Simulation summary

CsFeIO6 (P312)
functional: r2SCAN
minimum iodine–oxygen bond distance d_min: 1.89 Å
minimum iron–oxygen bond distance d_min: 1.91 Å
minimum cesium–oxygen bond distance d_min: 3.05 Å

tetragonal MnCoSr₂O₆ (#139)
functional: r²SCAN+U
minimum cobalt–oxygen bond distance d_min: 1.86 Å
minimum manganese–oxygen bond distance d_min: 1.90 Å
minimum strontium–oxygen bond distance d_min: 2.71 Å

monoclinic IrSnSr₂O₆ (#14)
functional: r2SCAN
minimum iridium–oxygen bond distance d_min: 2.00 Å
minimum tin–oxygen bond distance d_min: 2.04 Å
minimum strontium–oxygen bond distance d_min: 2.49 Å

orthorhombic Pt₆MnMg₅ (#71)
functional: r2SCAN
minimum magnesium–platinum bond distance d_min: 2.71 Å
minimum manganese–platinum bond distance d_min: 2.71 Å

hexagonal Ga₃Ta₂Zr₃ (#193)
functional: r2SCAN
first-neighbor distance r(Ta–Ta): 2.74 Å
minimum zirconium–gallium bond distance d_min: 2.76 Å

hexagonal Pt₅Fe (#189)
functional: r2SCAN
first-neighbor distance r(Pt–Pt): 2.76 Å
minimum iron–platinum bond distance d_min: 2.77 Å

Sr2NiIrGe2 (Ibam)
functional: r²SCAN+rVV10
minimum nickel–germanium bond distance d_min: 2.38 Å
minimum iridium–germanium bond distance d_min: 2.45 Å
minimum strontium–germanium bond distance d_min: 3.10 Å

tetragonal RhCoZrMg (#99)
functional: r2SCAN
minimum zirconium–cobalt bond distance d_min: 2.70 Å
minimum magnesium–cobalt bond distance d_min: 2.74 Å
minimum zirconium–rhodium bond distance d_min: 2.76 Å

tetragonal Ga₂AgNaS₄ (#82)
functional: r2SCAN
minimum gallium–sulfur bond distance d_min: 2.28 Å
minimum silver–sulfur bond distance d_min: 2.60 Å
minimum sodium–sulfur bond distance d_min: 2.69 Å

cubic GaRhCrTi (#216)
functional: r2SCAN
minimum chromium–gallium bond distance d_min: 2.66 Å
minimum titanium–chromium bond distance d_min: 2.66 Å
minimum titanium–rhodium bond distance d_min: 2.66 Å

monoclinic Ti₂CoTe₄ (#12)
functional: r2SCAN
minimum titanium–tellurium bond distance d_min: 2.70 Å
minimum cobalt–tellurium bond distance d_min: 2.71 Å

rhombohedral VNp₃K₄Te₈ (#166)
functional: r²SCAN+rVV10
minimum vanadium–tellurium bond distance d_min: 2.97 Å
minimum neptunium–tellurium bond distance d_min: 3.12 Å
minimum potassium–tellurium bond distance d_min: 3.44 Å

tetragonal AlGaPt₂Zr₂Li₂ (#115)
functional: r2SCAN
minimum lithium–gallium bond distance d_min: 2.72 Å
minimum lithium–zirconium bond distance d_min: 2.72 Å
minimum platinum–aluminum bond distance d_min: 2.72 Å
minimum zirconium–platinum bond distance d_min: 2.72 Å

orthorhombic UMgB₂O₇ (#57)
functional: r2SCAN
minimum boron–oxygen bond distance d_min: 1.34 Å
minimum uranium–oxygen bond distance d_min: 1.81 Å
minimum magnesium–oxygen bond distance d_min: 2.02 Å

Y2Ir3Ge5 (Cmc21)
functional: r2SCAN
minimum iridium–germanium bond distance d_min: 2.44 Å
minimum yttrium–iridium bond distance d_min: 2.81 Å
minimum yttrium–germanium bond distance d_min: 2.91 Å

rhombohedral CaRuB₂O₆ (#148)
functional: r2SCAN
minimum boron–oxygen bond distance d_min: 1.38 Å
minimum ruthenium–oxygen bond distance d_min: 2.00 Å
minimum calcium–oxygen bond distance d_min: 2.36 Å

tetragonal Tl₃Mg₅Rb₂ (#139)
functional: r2SCAN
minimum magnesium–thallium bond distance d_min: 2.96 Å
first-neighbor distance r(Mg–Mg): 3.10 Å
minimum rubidium–thallium bond distance d_min: 3.82 Å

rhombohedral ZnAu₂PtBa₆ (#146)
functional: r2SCAN
minimum barium–platinum bond distance d_min: 3.15 Å
minimum barium–gold bond distance d_min: 3.30 Å
minimum barium–zinc bond distance d_min: 3.44 Å

orthorhombic Bi₃Ca₂ (#52)
functional: r²SCAN+rVV10
first-neighbor distance r(Bi–Bi): 3.08 Å
minimum calcium–bismuth bond distance d_min: 3.28 Å

rhombohedral Fe₈Zr₃Sc (#160)
functional: r2SCAN
first-neighbor distance r(Fe–Fe): 2.50 Å
minimum zirconium–iron bond distance d_min: 2.92 Å
minimum scandium–iron bond distance d_min: 2.93 Å

monoclinic Fe₂Cu₂Y₄Sr₂O₁₃ (#15)
functional: r²SCAN+U
minimum iron–oxygen bond distance d_min: 1.85 Å
minimum copper–oxygen bond distance d_min: 1.97 Å
minimum yttrium–oxygen bond distance d_min: 2.25 Å
minimum strontium–oxygen bond distance d_min: 2.66 Å

tetragonal ZnK₂CsH₅ (#140)
functional: r2SCAN
minimum zinc–hydrogen bond distance d_min: 1.66 Å
minimum potassium–hydrogen bond distance d_min: 2.83 Å
minimum cesium–hydrogen bond distance d_min: 2.91 Å

orthorhombic PdCoY₂Ge₄ (#38)
functional: r2SCAN
minimum cobalt–germanium bond distance d_min: 2.26 Å
minimum palladium–germanium bond distance d_min: 2.40 Å
minimum yttrium–germanium bond distance d_min: 3.05 Å
minimum yttrium–palladium bond distance d_min: 3.19 Å

orthorhombic Ir₂Ni₅Fe (#55)
functional: r2SCAN
first-neighbor distance r(Ni–Ni): 2.53 Å
minimum iron–iridium bond distance d_min: 2.54 Å
minimum nickel–iridium bond distance d_min: 2.54 Å

rhombohedral Zn₃RhZr₂ (#166)
functional: r2SCAN
first-neighbor distance r(Zn–Zn): 2.58 Å
minimum rhodium–zinc bond distance d_min: 2.60 Å
minimum zirconium–rhodium bond distance d_min: 3.02 Å

orthorhombic SnInAgZr (#47)
functional: r2SCAN
minimum silver–indium bond distance d_min: 3.03 Å
minimum zirconium–tin bond distance d_min: 3.03 Å

cubic Mn₂Cm₂O₇ (#227)
functional: r²SCAN+U
minimum manganese–oxygen bond distance d_min: 1.95 Å
closest curium–oxygen separation: 2.19 Å

orthorhombic Bi₂Mg₂Ba (#70)
functional: r²SCAN+rVV10
minimum magnesium–bismuth bond distance d_min: 2.86 Å
minimum barium–bismuth bond distance d_min: 3.49 Å

tetragonal Al₂Rh₂NiFeTi₂ (#115)
functional: r2SCAN
minimum titanium–iron bond distance d_min: 2.57 Å
minimum titanium–rhodium bond distance d_min: 2.57 Å
minimum nickel–aluminum bond distance d_min: 2.58 Å
minimum rhodium–aluminum bond distance d_min: 2.58 Å

orthorhombic AlPd₂Ca₂ (#71)
functional: r2SCAN
minimum palladium–aluminum bond distance d_min: 2.52 Å
minimum calcium–palladium bond distance d_min: 3.09 Å

Y3Zn4Ga4 (Immm)
functional: r2SCAN
minimum zinc–gallium bond distance d_min: 2.51 Å
minimum yttrium–gallium bond distance d_min: 3.02 Å
minimum yttrium–zinc bond distance d_min: 3.06 Å

monoclinic PdHg₂Na₃O₆ (#12)
functional: r2SCAN
minimum palladium–oxygen bond distance d_min: 2.02 Å
minimum mercury–oxygen bond distance d_min: 2.25 Å
minimum sodium–oxygen bond distance d_min: 2.30 Å